Computed values

## CuWO₃ (P4̄)
r2SCAN results
mass density: 7.24 g/cm³
signed distance to the hull of all other phases (positive above): 67 meV atom⁻¹
atomisation energy per atom: 5.86 eV per atom
Fermi-level density of states: 0.11 per eV per atom

## Fe4Ru7CuSn4 (P-43m)
r2SCAN results
mass density: 10.34 g/cm³
atomisation energy per atom: 5.06 eV per atom
Fermi-level density of states: 0.205 per eV per atom

## ordered Hg₀.₅Cd₀.₅O (C2/m)
r²SCAN+rVV10 results
mass density: 9.52 g/cm³
signed distance to the hull of all other phases (positive above): -13 meV atom⁻¹
atomisation energy per atom: 2.84 eV per atom

## Ti₄Mn₄Al (R3̄)
PBEsol results
mass density: 6.20 g/cm³
signed distance to the hull of all other phases (positive above): 63 meV atom⁻¹
Fermi-level density of states: 1.02 per eV per atom

## Ba₂PF (P4/nmm)
r2SCAN results
mass density: 4.67 g/cm³
signed distance to the hull of all other phases (positive above): 169 meV atom⁻¹
atomisation energy per atom: 4.26 eV per atom

## BaAu3GaS4 (Pnna)
r2SCAN results
mass density: 6.50 g/cm³
signed distance to the hull of all other phases (positive above): 45 meV atom⁻¹
atomisation energy per atom: 3.84 eV per atom

## SmIn5Al6O18 (Pmc21)
HSE06 results
mass density: 6.59 g/cm³
signed distance to the hull of all other phases (positive above): 60 meV atom⁻¹

## Ba₂CaY₂C₃ (P1̄)
r2SCAN results
mass density: 3.60 g/cm³
signed distance to the hull of all other phases (positive above): 73 meV atom⁻¹
atomisation energy per atom: 4.88 eV per atom
Fermi-level density of states: 0.46 per eV per atom

## YRhTiO₅ (P2₁/c)
r²SCAN+rVV10 results
mass density: 6.10 g/cm³
signed distance to the hull of all other phases (positive above): 5 meV atom⁻¹
atomisation energy per atom: 6.51 eV per atom

## Sc₆Os₇Al₈Si₈ (Fm3̄m)
r2SCAN results
mass density: 7.65 g/cm³
atomisation energy per atom: 5.80 eV per atom
Fermi-level density of states: 0.651 per eV per atom

## LaF₃ (lanthanum(III) fluoride) (Fm3̄m)
r2SCAN results
mass density: 6.61 g/cm³
signed distance to the hull of all other phases (positive above): 146 meV atom⁻¹
atomisation energy per atom: 6.00 eV per atom
observed: LaF3 (P-3c1): cohesive energy 6.13 eV per atom (heats of formation); LaF3 (hexagonal, P-3c1): density 5.94 g/cm³

## MgSi₂Se₅ (P2₁)
r²SCAN+rVV10 results
mass density: 3.93 g/cm³
signed distance to the hull of all other phases (positive above): 37 meV atom⁻¹
atomisation energy per atom: 3.84 eV per atom